Simulation summary

## acid hydrolysis of the Si–O bond in SiF$_{3}$-OHf(OH)$_{3}$ (hafnium silicate cluster model) with H$_{3}$O⁺ in aqueous solution, 3 further explicit waters, etchant at 1 mol/L, associative path
B3LYP-D4/C-PCM results
remark: this method missed its lab check; the metal has fewer neighbors than in many solids, so may react far more easily than its film; the metal may hold too few waters; forms with a further bridge, which can be much lower, were left out
free energy difference at 25 °C between the two points that fix the ωB97M-V barrier (upper minus lower): 50.9 kJ mol⁻¹

## the aqueous oxidation of the Si-Si bond of SiH(SiH3)2-SiH3 (a cluster model of silicon) by H2O2, no further explicit waters, etchant at 1 mol/L, one-step oxidation
B3LYP-D4/C-PCM results
remark: this method missed its lab check
free energy difference at 25 °C between the two points that fix the ωB97M-V barrier (upper minus lower): 168.0 kJ mol⁻¹

## the aqueous cleavage of the Si-O bond of Si(C2H5)(CH3)2-OSiH3 (a cluster model of a silylated oxide or low-k film) by HF, 3 further explicit waters, etchant at 1 mol/L, direct path with no adduct
B3LYP-D4/C-PCM results
remark: this method missed its lab check
free energy difference at 25 °C between the two points that fix the ωB97M-V barrier (upper minus lower): 119.3 kJ mol⁻¹

## the aqueous cleavage of the Zn-O bond of Zn(OH)(H2O)2-OZn(OH)(H2O)2 (a cluster model of an oxide of In, Ga, Zn or Sn, such as IGZO or ITO) by HF2⁻ with NH4⁺, 3 further explicit waters, etchant at 1 mol/L, its parts already together, a path on which the metal first binds the new group
B3LYP-D4/C-PCM results
remark: this method missed its lab check; the metal has fewer neighbors than in many solids, so may react far more easily than its film; the metal may hold too few waters; ωB97M-V's barriers on metals are below measured ones; forms with a further bridge, which can be much lower, were left out
free energy difference at 25 °C between the two points that fix the ωB97M-V barrier (upper minus lower): 70.9 kJ mol⁻¹

## the aqueous oxidation of the Si-Si bond of Si(SiH3)2(OH)-SiH3 (a cluster model of silicon) by H2O2, 4 further explicit waters, etchant at 1 mol/L, multistep oxidation
B3LYP-D4/C-PCM results
remark: this method missed its lab check
free energy difference at 25 °C between the two points that fix the ωB97M-V barrier (upper minus lower): 91.0 kJ mol⁻¹

## the aqueous oxidation of the Si-Si bond of Si(OH)-Si at a corner of a ten-atom cage cut from silicon and capped with H, as on a (111) face (a cluster model of silicon) by H2O2 with HF, 3 further explicit waters, etchant at 1 mol/L, its parts already together, multistep oxidation
B3LYP-D4/C-PCM results
remark: this method missed its lab check
free energy difference at 25 °C between the two points that fix the ωB97M-V barrier (upper minus lower): 95.4 kJ mol⁻¹

## the aqueous cleavage of the Si-N bond of Si(NH2)(OH)2-NHSiH3 (a cluster model of silicon nitride) by H2F3⁻, 3 further explicit waters, etchant at 1 mol/L, associative path
B3LYP-D4/C-PCM results
remark: this method missed its lab check; probably overstates the barrier, as another protonated group would leave first; ωB97M-V's Si-N barriers are far below those from measured etch rates
free energy difference at 25 °C between the two points that fix the ωB97M-V barrier (upper minus lower): 25.6 kJ mol⁻¹

## aqueous cleavage of the Si-O bond of Si(CH3)2(OH)-OH (a cluster model of a low-k organosilicate) by OH⁻, 3 further explicit waters, etchant at 1 mol/L, associative path
B3LYP-D4/C-PCM results
remark: this method missed its lab check
free energy difference at 25 °C between the two points that fix the ωB97M-V barrier (upper minus lower): 74.1 kJ mol⁻¹